At the transition-state theory on r2SCAN+rVV10 level, the reaction O-H* + RuCpEt(CO)2 → O-RuEt(CO)2* + CpH (RuCpEt(CO)2 = dicarbonyl(cyclopentadienyl)(ethyl)ruthenium) at a full inhibitor layer of (dimethylamino)trimethylsilane (bound by SiMe3(NMe2) + H* → SiC3H9* + C2H7N; 2.8 per nm²) on amorphous SiO2 with 4.1 OH per nm² (1.45 nm² cell, gas at 10 Pa) (remark: not checked against measurements; a higher saddle may lie on the way; an unconfirmed saddle; one patch of a glass that a learned potential made; the separated products may be too high; the slab has a lower form; with estimated vibrations) shows a log10 of the net rate per site in s⁻¹, ignoring competing reactions (150 °C) of -32.6, a log10 of the net rate per site in s⁻¹, ignoring competing reactions (250 °C) of -26.8 and a log10 of the net rate per site in s⁻¹, ignoring competing reactions (350 °C) of -22.8.
At the r2SCAN molecular dynamics level, one impact of a neutral 75 eV Ar atom on single layer of MoS2 (normally incident on a substrate at 0 K, aimed 0.1 Å off the center of the widest hollow among the outermost atoms, along a line 1.73 and 1.87 Å from two top-layer sulfur atoms, depths from the outermost substrate atom, negative on the vacuum side) (remark: one trajectory, not a mean) shows a gain in potential energy (at 22.6 fs) of 20.19 eV, a gain in potential energy (at 31.3 fs) of 25.11 eV, a gain in potential energy (at 40.5 fs) of 23.19 eV, a gain in potential energy (at 53.7 fs) of 14.46 eV, a gain in potential energy (at 62.1 fs) of 17.95 eV and a gain in potential energy (at 102.3 fs) of 14.17 eV.
At the GGA-PBEsol level, Al-doped rutile TiO2 with 1 Al replacing Ti and 1 interstitial H per 8 formula units (+2% biaxially strained (110) film, most favorable arrangement found, P1 structure, a ≤ b in the ideal rutile setting) (remark: not checked against measurements; the cell is polar, so this may be a frozen ferroelectric's response; undoped rutile TiO2 comes out much too soft; includes local shifts around the defects) shows an ionic polarization from formal charges of 20.1 μC/cm².
According to RPBE ΔSCF on r2SCAN+rVV10 geometries, a Mo atom (in Cl4Mo; bonded to 4 Cl, and to 2 O of the surface) of reacted MoCl5 (split into Cl4Mo (on Mo and O) and Cl (on Mo)) on Mo(110)-(2×1)-O (θ = 1/2, 3-fold hollow sites) (at a coverage of 0.89/nm²) (remark: not checked against measurements; other products may be lower; about the mean of a spin-split line; less sure for a transition metal in a compound) has a core-level Mo 3d5/2 binding-energy shift (relative to Mo bonded to 6 C in gaseous hexacarbonylmolybdenum, after adding the adsorbate-free surface's work function) of -1.09 eV.
According to r²SCAN, interstitial S (S_i) diffusion in titanium disilicide (TiSi2) in Fddd (in its equilibrium configuration S kicks out a host Si and occupies its site, at the rate-limiting transition state for 3D diffusion, S coordinated by 4 Si and 5 Ti, host Si displaced off-lattice) has a Bader charge of S of -1.64 e and a Bader volume of S of 17.7 Å³.
According to r²SCAN, fcc Cu(111) under a thin melt-quenched Al2O3 layer (layer of 51 atoms per nm², mean of 2 samples, 89 Å² surface cell) (remark: not checked against measurements; a learned potential made the layer) has a fraction of reflected electrons that keep their in-plane wavevector of 0.47 and a fraction of electrons reflected into another band of 0.00.
According to HSE, a self-trapped-hole peroxide center with net charge +2 in amorphous In-Ga mixed oxide ([In]:[Ga] = 1:2) (Fermi level at the conduction band minimum, against the perfect film) (remark: a learned potential made the glass; not checked against measurements, and a related check on crystals missed) has a standard deviation over sites at the top of the valence band of the formation energy (charge +2) of 0.40 eV.
According to LAK on r2SCAN geometries, an O atom (bonded to 1 In, 1 Ga and 2 Zn; 3.10 Å from the defect) at an O vacancy holding one H (charge -1; as H on metal; the missing O was bonded to 1 Ga and 2 Zn; nearest metals Zn at 1.6 Å, Zn at 1.9 Å, Ga at 2.0 Å, Zn at 2.9 Å and Ga at 3.3 Å) in amorphous InGaZnO_x (In/Ga/Zn molar ratio 1/1/2) (remark: such values missed their lab check; a learned potential made the glass; it may ionize in a larger cell; metals trap two of the electrons, and in HSE06 such forms are almost never as stable as charge +1) has a quadrupole coupling C_Q of ¹⁷O of 3.01 MHz.
According to r²SCAN, Ru on Al's site in zinc-blende AlAs in F-43m (charge +1) has an on-site force constant of Ru (in any direction) of 16.1 eV/Å².
At the r2SCAN+rVV10 level, EtCOOH adsorbed on bare monoclinic WO3(001) (adsorbed without dissociation, 0.92/nm²) shows a shortest bond from adsorbate O to surface W of 2.18 Å, a shortest hydrogen bond (O-H···O, from the adsorbate's H to the acceptor) of 1.74 Å, a largest change in C-O bond length on adsorption of -0.049 Å, a largest change in O-H bond length on adsorption of 0.025 Å and a largest change in C-C bond length on adsorption of 0.019 Å.
At the ωB97X-D3(BJ) level, gaseous Rh(CO)4⁺ (singlet, cation of: tetracarbonylrhodium) shows a Hirshfeld charge on the Rh atom of 0.30 e and a Hirshfeld charge on each carbonyl ligand of 0.18 e.
At the optB88-vdW//r2SCAN+rVV10 level, the reaction [C6H18NSi2]* + MoO2Cl2 → Cl* + [C6H18NSi2]MoO2Cl* at a full inhibitor layer of hexamethyldisilazane (bound by SiMe3(NHSiMe3) → Si2C6H18N* + ½ H2; 1.7 per nm²) on clean TiN(100) surface (1.78 nm² supercell) (remark: not checked against measurements; its electronic state is in doubt) shows a reaction energy (from the separated reactants to the separated products) of -0.14 eV.
At the PBE0-D3(BJ)//ωB97X-D3(BJ) level, the process LaH2(OH)(g) + e⁻ → LaH(OH)(g) + H⁺(g) + 2e⁻ (remark: not checked against measurements) shows a thermochemical threshold energy at 0 K of 16.36 eV.
At the PBE0-D3(BJ)//ωB97X-D3(BJ) level, the gas-phase dissociative ionization e⁻ + In(C5Me5) → In + C5Me5⁺ + 2 e⁻ (remark: not checked against measurements) shows a thermochemical threshold energy at 0 K of 9.45 eV.
According to HSE06-D3(BJ)//r2SCAN+rVV10, the etch step CHF3(g) → CF2 (near the surface, with no covalent bond to it) + F (on 1 Ti) + H (on 1 O) (CHF3 breaking its C-F bond) on pristine (001) facet of anatase TiO2 (1.28 nm² surface cell) (remark: not checked against measurements; a higher saddle may lie on the way; the saddle covers only a later part of the step) has an activation barrier (from the adsorbed state) of 0.71 eV, a transition-state energy (relative to the separated reactants) of 0.16 eV and an overall barrier (largest rise from any state to a later one) of 0.71 eV.
According to ωB97M-V//ωB97X-D3(BJ), gaseous HfHF2 (name: difluorohydridohafnium) (remark: not checked against measurements) has a vertical ionization energy of 8.11 eV, an adiabatic ionization energy of 7.66 eV, a vertical electron affinity of 0.84 eV, an adiabatic electron affinity of 0.86 eV and an anion vertical detachment energy of 0.93 eV.
According to HSE, interstitial Cl in cubic boron nitride (remark: a lower state may be missing; a charge may not be stable; a further charge may be stable; this method missed its lab check) has a highest stable charge of 1 e.
At the r2SCAN + transition-state theory with r2SCAN vibrations level, the Ni adatom on Ni/Si-terminated δ-Ni2Si(001) (ideal cut, lowest-energy termination) (remark: this method missed its lab check on pure metals' adatoms; this ideal face wouldn't be stable in equilibrium) shows a log10 of the defect's own diffusion coefficient in cm²/s at 300 °C (across [010]) of -12.0.
According to r²SCAN, a Zn atom (bonded to 5 O; 3.84 Å from the defect) at an O vacancy holding one H (charge -1; as H on metal; the missing O was bonded to 1 In and 2 Ga; nearest metals Ga at 1.5 Å, In at 1.6 Å, Ga at 2.3 Å, Ga at 3.3 Å and Zn at 3.6 Å) in amorphous In-Ga-Zn oxide (In:Ga:Zn = 1:4:1) (remark: such values missed their lab check; a learned potential made the glass; metals trap two of the electrons, and in HSE06 such forms are almost never as stable as charge +1) has a quadrupole coupling C_Q of ⁶⁷Zn of -16.5 MHz and a field-gradient asymmetry η of 0.55.
According to r2SCAN+rVV10, the reaction HCl(g) → Cl(surface) + 1/2 H2(g) on Si(111):Cl with one Cl on every top-layer Si atom, plus 5.2 adsorbed Cl per nm² (1.15 nm² surface cell) (remark: this method missed its lab check on metals; a rebuilt layer, which a real surface needn't reach) has a mean reaction energy (from zero up to this coverage) of -0.19 eV.
According to PBEsol ΔSCF on r2SCAN+rVV10 geometries, an O atom (bonded to C, and to 2 Ru of the surface) of intact adsorbed MeCHO on Ru(0001) (clean surface) (at a coverage of 0.99/nm²) (remark: not checked against measurements; at best metastable, as a reacted form is lower) has a core-level O 1s binding-energy shift (relative to O bonded to C in gaseous MeCHO, after adding the adsorbate-free surface's work function) of -2.24 eV.
According to r²SCAN, interstitial F paired with interstitial O in 4H-silicon carbide (4H polytype, charge -1, on the C site with 4 Si at 1.88 to 1.90 Å, atom: Si with 1 O at 1.63 Å, 1 F at 1.86 Å and 3 C at 1.89 to 1.91 Å, 1.6 Å from the defect) has a Bader charge of Si (ground state) of 2.88 e and a change in the Bader charge of Si (from the perfect crystal) of 0.15 e.
According to harmonic transition-state theory on RPBE//rev-vdW-DF2, the reaction Al(N(CH3)2)Cl* → Al(N(CH3)2)* + Cl* on Al-terminated RuAl(100) has a log10 of the forward rate constant in s⁻¹ (200 °C) of 7.2, a log10 of the forward rate constant in s⁻¹ (300 °C) of 8.1, a log10 of the forward rate constant in s⁻¹ (400 °C) of 8.8 and a log10 of the backward rate constant in s⁻¹ (300 °C, per site at unit coverages) of 8.7.
According to PBE0-D3(BJ)//ωB97X-D3(BJ), the gas-phase dissociative electron attachment e⁻ + LaCl3(SMe2) → LaCl2(SMe2) + Cl⁻ (remark: not checked against measurements) has a thermochemical threshold energy at 0 K of 2.00 eV.